Simulation summary

gaseous ReO3, name: rhenium trioxide; G0W0@ωB97X-D3(BJ)//ωB97X-D3(BJ) (remark: not checked against measurements); electron binding energy of occupied level 1, numbered downward from the highest with degenerate levels taken together 11.1 eV; electron binding energy of occupied level 2, numbered downward from the highest with degenerate levels taken together 12.6 eV; electron binding energy of occupied level 3, numbered downward from the highest with degenerate levels taken together 12.7 eV; electron binding energy of occupied level 4, numbered downward from the highest with degenerate levels taken together 13.1 eV; electron binding energy of occupied level 5, numbered downward from the highest with degenerate levels taken together 15.0 eV; electron binding energy of occupied level 6, numbered downward from the highest with degenerate levels taken together 15.1 eV
β-phase Ga₂O₃(2̄01) with an amorphous SiO₂ overlayer, O atom (bonded to 1 Si at 1.59 Å and 1 Ga at 1.81 Å with an angle of 137°; 3.1 Å from the defect's centre; 1.1 Å into the amorphous SiO2 from the interface) at interstitial H (charge -1; 1.1 Å into the β-Ga2O3 from the interface) in a stack; HSE06 ΔSCF (remark: atoms' shifts narrowly missed their lab check; one small model of the interface; includes a wider rearrangement of the stack; a lower structure may be missing; includes this model's interface dipole); ΔEB(O 1s) relative to the mean line in defect-free β-Ga₂O₃ -0.61 eV
amorphous multicomponent oxide with In, Ga and Zn cations in a mole ratio of 1:2:1, Zn atom (bonded to 4 O; 3.80 Å from the defect) at an O vacancy holding one H (charge -1; as H on metal; the missing O was bonded to 1 In, 1 Ga and 1 Zn; nearest metals Ga at 1.6 Å, Zn at 1.7 Å, In at 2.5 Å, Zn at 3.2 Å and Ga at 3.2 Å); r²SCAN (remark: such values missed their lab check; a learned potential made the glass; metals trap two of the electrons, and in HSE06 such forms are almost never as stable as charge +1; the sign means little, as η is near 1); nuclear quadrupole coupling constant C_Q of ⁶⁷Zn 30.7 MHz; EFG asymmetry parameter η 0.93
β-phase Ga₂O₃(2̄01) with an amorphous Al₂O₃ overlayer, O atom (bonded to 3 Al at 1.74 to 1.90 Å; 2.6 Å from the defect's centre; 4.7 Å into the amorphous Al2O3 from the other interface) at an O vacancy (charge +2; 5.4 Å into the amorphous Al2O3 from the interface) in a stack; PBEsol ΔSCF on HSE06 geometries (remark: atoms' shifts narrowly missed their lab check; one small model of the interface; the glass has partly ordered; includes a wider rearrangement of the stack; atoms move off their sites); O 1s CLS vs. the same atom with the defect absent 0.63 eV; initial-state part of the defect-induced O 1s BE shift (same atom, with vs. without the defect) 0.27 eV; final-state contribution to the O 1s core-level shift relative to the same atom without the defect 0.36 eV
O vacancy with added H and F near the interface of SiO2 on the polar faces of 4H-SiC, 0.9 Å into the amorphous SiO2 from interface 1, the Si face, (0001), of 4H-SiC against SiO2; r²SCAN (remark: one site in one model; its depth differs with its charge; not checked against measurements); passivation reaction energy (negative if exothermic) exchanging atoms with H2 molecules and F2 molecules (Fermi level at mid-gap of 4H-SiC) -3.88 eV; passivation reaction energy (negative if exothermic) from HF (Fermi level at mid-gap of 4H-SiC) -1.07 eV
amorphous HfO₂ surface carrying 6.7 × 10¹⁴ OH/cm², band of the O-H stretch of weakly hydrogen-bonded OH bonded to two Hf (one mode per cell) at the reacting site after the step O-H* + SiMe3(NMe2) → O-SiMe3* + HNMe2, 1.2 nm² cell; rev-vdW-DF2 (remark: one small patch, and a learned potential made the glass; the product may have lower forms); average length of the stretching bonds 0.971 Å
amorphous As2Se3, one CO2 molecule, at one cell's bottleneck, in a ring of 9 As and 8 Se atoms, centred 2.72 Å from the nearest atom of the undisturbed glass, closest contact O to As 2.80 Å, at the transition state; r2SCAN+rVV10 (remark: a learned potential made the glass; a lower path may be missing); 7th highest guest harmonic frequency in the frozen-host approximation 160 cm⁻¹; 8th highest guest harmonic frequency in the frozen-host approximation 130 cm⁻¹
beta-silicon nitride, C replacing N next to C replacing Si (C_N–C_Si), in its lowest form at each charge; HSE (remark: not checked against measurements); change in defect formation energy at -1.5% volumetric strain under hydrostatic deformation, charge state -3, Fermi level at the VBM 114 meV; change in defect formation energy at +1.5% volumetric strain under hydrostatic deformation, charge state -3, Fermi level at the VBM -138 meV; change in defect formation energy at -2% biaxial strain in the (001) plane for charge state -3, with the Fermi level at the VBM 63 meV; change in defect formation energy at -1% strain under uniaxial stress along [100] for charge state -3, most favorable orientation, Fermi level at the VBM -72 meV; change in defect formation energy at +1% strain under uniaxial stress along [100] for charge state -3, most favorable orientation, Fermi level at the VBM -119 meV